DFT results

formula & space group & case & method & remark & result \\
\hline
bare monoclinic HfO2(001) & - & surface O atom (bonded to 2 Hf, and to Mo of the adsorbate; 0.1 Å above the adsorbate-free surface's top heavy atom) beside intact adsorbed MoO2Cl2, coverage 0.95 per nm² & r2SCAN ΔSCF on r2SCAN+rVV10 geometries & its lab check passed, but had no case like this; the surface is metastable, as it has a lower form; partly dissociated, with a bond stretched by over 18%; at best metastable, as a reacted form is lower; a bond of the surface opens & O 1s BE (vs. E_vac of the adsorbate-free surface, one-point calibration to experiment) 535.92 eV; O 1s relative binding energy (substrate line set to zero) -0.13 eV; initial-state term of ΔEB(O 1s) relative to the substrate line 0.09 eV; final-state contribution to the O 1s core-level shift relative to the substrate peak -0.22 eV \\
an isolated pair of neutral Li and Mo atoms & - & lowest electronic state found, relative to the separate atoms & scalar-relativistic Hartree-Fock & not checked against measurements & interatomic potential energy U(r) at r = 0.1 Å 8643.0 eV; interatomic potential energy U(r) at r = 0.125 Å 5967.8 eV; interatomic potential energy U(r) at r = 0.15 Å 4318.1 eV; interatomic potential energy U(r) at r = 0.2 Å 2519.6 eV; interatomic potential energy U(r) at r = 0.25 Å 1637.9 eV; interatomic potential energy U(r) at r = 0.3 Å 1130.5 eV \\
O-deficient, Gd-doped monoclinic HfO2 (P21/c), 6.25% of cation sites holding Gd and 1.56% of O sites empty for charge neutrality & - & fully relaxed, single Hf30Gd2O63 SQS & HSE06 on r2SCAN+rVV10 geometries & not checked against measurements; 4f levels left out & energy of the highest filled state with respect to the polar Pca2_1 phase's, with the anions as the alignment reference 0.05 eV; ΔEC relative to the polar Pca21 phase (aligned at the anions) 0.58 eV \\
clean W(110) & - & O atom (in C5MoO5; bonded to C, and to W of the surface; one of 2 alike) of reacted Mo(CO)6 (split into C5MoO5 (on W) and CO (on W)), adsorbed at a surface density of 0.88 × 10¹⁴ per cm² & RPBE ΔSCF on r2SCAN+rVV10 geometries & not checked against measurements; other products may be lower & core-level shift (CLS) of O 1s, after addition of the surface's pre-adsorption work function, with respect to O bound to C in the free hexacarbonylmolybdenum(0) molecule -4.23 eV \\
HCl adsorbed on H-terminated 4H-SiC(000-1), with one H on each top C atom & - & associative (non-dissociative) adsorption at 1.02 nm⁻² & RPA@PBEsol//r2SCAN+rVV10 & not checked against measurements & E_slab+ads − E_slab − E_ads,free -0.10 eV \\
reaction NiCp2* + H* → Ni(Cp)* + CpH* on Ni-terminated δ-Ni2Si(100) (axes b < a < c) & - & - & rev-vdW-DF2 & this method puts whole depositions too far uphill & reaction energy with each species adsorbed separately -2.84 eV \\
2H-molybdenum diselenide & - & Mo-site Ga (Ga(Mo)) & r2SCAN+rVV10 with HSE06 band edges & a charge may not be stable; this method missed its lab check & (2-/3-) level relative to the valence band maximum 1.35 eV; (2-/3-) level's depth below the conduction band minimum 0.04 eV \\
the third transition state in the aqueous cleavage of the Ge-Si bond of Ge(SiH3)(OH)2-SiH3 (a cluster model of SiGe) by F⁻ & - & 3 further explicit waters, etchant at 1 mol/L, associative path; at this point: H transfer & ωB97M-V/SMD//B3LYP-D4 & - & IAO atomic charge at the Ge centre 1.32 e; IAO partial charge of the leaving silicon atom -0.04 e \\
gas-phase reaction Ti(OMe)3(OEt) → TiH(OMe)3 + MeCHO & - & - & ωB97M(2)//PBE0-D3(BJ) & not checked against measurements & ΔH_298K for the reaction 209.6 kJ mol⁻¹ \\
OH-terminated amorphous Al2O3 (7.2 OH nm⁻²) & - & reaction O-[C2H6ClSi]* + MoO2Cl2 → O-MoO2Cl* + [C2H6ClSi]Cl at a full inhibitor layer of dichlorodimethylsilane (bound by SiMe2Cl2 + H* → SiC2H6Cl* + HCl; 3.6 per nm²), simulation cell cross-section 1.11 nm² & ωB97M-V//r2SCAN+rVV10 & not checked against measurements; one patch of a glass that a learned potential made; the slab has a lower form & energy of the transition state with respect to the separated reactants 1.47 eV; Ea from the adsorbed state 1.94 eV; ΔE, separated reactants → adsorbed products 0.94 eV; overall reaction energy, separated reactants to separated products 0.06 eV \\
HfZrO4 & Pc & F on O's site next to N on O's site, polar orthorhombic phase, Hf and Zr in alternate (001) planes, charge +2, at a 3-fold site of O, C1 symmetry, atom: the defect's F, with 2 Hf, 1 Zr and 2 O as neighbours & r2SCAN meta-GGA & the structure may be metastable in r2SCAN & highest single-atom vibrational wavenumber with all other atoms frozen 433 cm^-1; second-highest vibrational wavenumber from the single-atom partial Hessian (all other atoms frozen) 308 cm^-1; ν̃_E (softest axis, all other atoms fixed) 238 cm^-1 \\
Al on the Sc site at the Σ5 (210)[001] symmetric tilt grain boundary of L1_2 Al3Sc & - & 2.68 at/nm² of solute & r2SCAN meta-GGA & - & minimum Al-Al internuclear distance 2.58 Å; nearest-neighbor Al-Sc distance (shortest) 2.92 Å; GB expansion along the plane normal, referenced to the clean GB -0.01 Å \\
rutile SnO2 & P42/mnm & Mn on Sn's site, in its lowest form at each charge & r2SCAN meta-GGA & the supercell may bias an open shell's anisotropy; not checked against measurements & lowest principal value of the force dipole tensor at defect charge q = 0 (positive when it dilates the crystal) -14.0 eV; middle principal value of the elastic dipole tensor Pij at q = 0 (positive = expands the crystal) -11.2 eV; maximum eigenvalue of the elastic dipole tensor Pij for q = 0 (positive = expansive) -9.6 eV \\
glassy InGaZnO4 & - & Ga atom (neighbours O at 1.79, 1.83, 1.88 and 1.89 Å; nearest metal Ga at 3.08 Å; 4.19 Å from the defect) at interstitial H (charge 0; as H on metal; nearest metals Zn at 1.7 Å, Zn at 2.7 Å, Zn at 2.8 Å, Ga at 2.9 Å and Zn at 3.0 Å) & r2SCAN meta-GGA & a learned potential made the glass; this method's Ga and In couplings were 30 to 70% too small in two measured radicals; the isotropic part lacks core polarization; this form is never the stable one in HSE06 & A_iso(⁶⁹Ga) 15.6 MHz; principal value of A(⁶⁹Ga) with the smallest magnitude 11.6 MHz; principal ⁶⁹Ga hyperfine coupling constant of intermediate magnitude 12.0 MHz; ⁶⁹Ga hyperfine tensor eigenvalue of greatest magnitude 23.3 MHz \\
CpMo(CO)2(allyl)/CH3CH2OH thermal ALD process for Mo on Mo(110) & - & doses: 10 Pa for 2 s then 100 Pa for 10 s, with 5 s purges & a mean-field microkinetic model on rev-vdW-DF2 (worse than guessing on published processes) & this model missed its lab check; the precursor already loosens a ligand as it lands; the model has no sink for the precursor's carbon, so any that stays limits growth; no growth of Mo, with solid C favoured; that may be false, as this functional puts deposition too far uphill & net number of Mo atoms deposited per unit area per cycle at 100 °C 0.00 atoms/nm²; net number of Mo atoms deposited per unit area per cycle at 200 °C 0.00 atoms/nm²; net number of Mo atoms deposited per unit area per cycle at 300 °C 0.00 atoms/nm²; net number of Mo atoms deposited per unit area per cycle at 400 °C 0.00 atoms/nm² \\
gaseous IrCp(SMe2) & - & name: (cyclopentadienyl)(dimethyl sulfide)iridium & B2GP-PLYP-D3(BJ)//ωB97X-D3(BJ) & a ground state's spin is unsure & singlet–triplet splitting ΔEST (triplet minus singlet, no ZPE) 0.30 eV \\
wurtzite Al0.67Sc0.33N doped with 16.7% B on the cation sites & - & (0001) film, in-plane biaxial strain -2%, a single quasi-random Al24Sc16B8N48 configuration & GGA-PBEsol & not checked against measurements & κ⊥ (static, perpendicular to c, fixed strain) 11.55; ε33^S (static) 16.77 \\
4-methylamino-3-penten-2-one adsorbed on bare Cu(111) & - & associative (non-dissociative) adsorption at 1.14 nm⁻² & vdW-DF2 & the same calculation in r2SCAN+rVV10 missed its lab check & E_slab+ads − E_slab − E_ads,free -0.70 eV \\
β-Si3N4(0001) with 6.0 NH2 and 6.0 NH per nm² & - & surface N atom (bonded to H and Si, and to Zr of the adsorbate; accepting an H bond from N; 0.1 Å above the adsorbate-free surface's top heavy atom) beside the adsorbed product of the step N-Zr(NMe2)3* + NH3 → N-Zr(NH2)(NMe2)2* + HNMe2 (earlier: Zr(NMe2)4 binds at N-H and loses NMe2 as HNMe2), coverage 0.67 per nm² & PBEsol ΔSCF on r2SCAN+rVV10 geometries & its lab check passed, but had no case like this; the product may have lower forms & N 1s BE (vs. E_vac of the adsorbate-free surface, one-point calibration to experiment) 400.29 eV; N 1s relative binding energy (substrate line set to zero) -0.26 eV \\
Ta2N & P-3m1 & - & RPBE + Boltzmann transport with electron-phonon scattering & the same calculation in r2SCAN missed its lab check on Hall coefficients for a constant mean free path & ordinary RH at 295 K (H ∥ a, low-field limit, negative if electron-like) -1.03 ×10⁻¹⁰ m³/C; low-field ordinary RH (295 K, H ∥ c) -0.896 ×10⁻¹⁰ m³/C; ordinary Hall coefficient R0 in the weak-field limit at 295 K, averaged over directions (negative for electron-like carriers) -0.987 ×10⁻¹⁰ m³/C; phonon-limited Hall mobility at 295 K from direction-averaged transport coefficients 5.8 cm²/Vs \\
wurtzite gallium nitride & - & Ga-site B (B(Ga)), uncharged defects at 1E20/cm3, mean over crystal directions & PBEsol (partly with r2SCAN force constants) + T-matrix and Boltzmann transport & the same calculation in r2SCAN missed its lab check; from a small supercell, whose images affect the defect strongly & κph at 300 K for a 20 nm phonon-boundary scattering length 16.8 W/m·K; κph at 300 K for a 100 nm phonon-boundary scattering length 39.3 W/m·K; κph at 300 K for a 1000 nm phonon-boundary scattering length 82.6 W/m·K \\
one Ti atom on free-standing monolayer 1T-PtSe2 with two Se vacancies, one in each face and as close as they can be & - & where it lands & r2SCAN+rVV10 & this method missed its lab check & out-of-plane distance from the center plane of the sheet 1.14 Å \\
hexagonal lanthanum oxide & P-3m1 & La-site Ta (Ta(La)) & DD-RSH-CAM & - & shortest Ta–O separation, defect charge +2 2.02 Å; magnitude of the Ta displacement from its lattice site for defect charge +2 0.24 Å; shortest Ta–O separation, defect charge 0 1.93 Å; magnitude of the Ta displacement from its lattice site for defect charge 0 0.87 Å; shortest Ta–O separation, defect charge -2 1.92 Å; magnitude of the Ta displacement from its lattice site for defect charge -2 0.47 Å \\
Zn/Zr co-substituted AlN in the layered hexagonal phase, kept flat, with cation-site fractions of 8.33% and 8.33%, respectively & - & fully relaxed, single Al40Zn4Zr4N48 SQS & HSE06 on r2SCAN+rVV10 geometries & not checked against measurements & highest occupied level relative to that of the wurtzite phase, aligned at the anions 0.69 eV; conduction band edge position relative to the wurtzite conduction band edge, aligned at the anions 0.33 eV \\